Calculated properties

We ran DFT-LDA on NaAg2TiF7 (space group Cm, No. 8) (remark: doubtful: it includes the strain energy of another functional's geometry) and found that its mixing enthalpy with respect to R3m Ag3TiF7 and R3m Na3TiF7 is 7.056 meV atom⁻¹.